formula & symmetry & method & remark & net moment [μB/atom] \\
\hline
ZrGe & Pnma & r2SCAN+rVV10 & - & 0.00 \\
Hf$_{2}$ZrC$_{2}$ & R-3m & r2SCAN & - & 0.00 \\
Sr$_{8}$Cu$_{3}$In$_{4}$N$_{5}$ & Immm & r2SCAN & - & 0.00 \\
LaIr$_{3}$ & R-3m & r2SCAN+rVV10 & - & 0.00 \\
Ho$_{3}$Ni$_{2}$Sn$_{3}$ & Cmcm & r2SCAN & 4f moments left out & 0.00 \\
Ag$_{2}$HgGeS$_{4}$ & Pc & r2SCAN+rVV10 & - & 0.00 \\
La$_{2}$Al$_{2}$Ge$_{3}$ & C2/m & r2SCAN+rVV10 & - & 0.00 \\
Hf$_{3}$Zr$_{5}$N$_{8}$ & R-3m & r2SCAN & - & 0.00 \\